La3Mg3Ni2Rh in P-62m / r²SCAN / crystallographic density D_x 5.83 g/cm^3 / ΔE vs. competing phases 25 meV per atom / energy of cohesion 3.85 eV atom⁻¹ / electronic density of states at the Fermi level N(E_F) 0.67 per eV per atom
Sr₇FeTa₄V₄O₂₄ in #1 / r2SCAN+U / crystallographic density D_x 6.59 g/cm^3 / ΔE vs. competing phases 34 meV per atom
Rb₂Si₁₀O₂₁ in #2 / r2SCAN+rVV10 / crystallographic density D_x 2.72 g/cm^3 / ΔE vs. competing phases 52 meV per atom / energy of cohesion 6.26 eV atom⁻¹
Ca3WO6 in P21/c / r2SCAN+rVV10 / crystallographic density D_x 5.23 g/cm^3 / ΔE vs. competing phases -54 meV per atom / energy of cohesion 6.31 eV atom⁻¹